crystal; system; theory; remark; anharmonic wavenumber (Morse estimate) [cm-1]
α-cristobalite SiO2(101) with 4.9 single silanols per nm²; band of the O-H stretch of hydrogen-bonded OH bonded to Si (one mode per cell) at the reacting site before the step Zn-O-H* + Hf(NMe2)4 → Zn-O-Hf(NMe2)3* + HNMe2 (earlier: ZnMe2 binds at O-H and loses Me as CH4, then H2O replaces the grafted group's Me with OH, releasing CH4), 1.6 nm² cell; r2SCAN+rVV10; "such values missed their lab check in r2SCAN+rVV10; rough for a hydrogen-bonded group"; 2655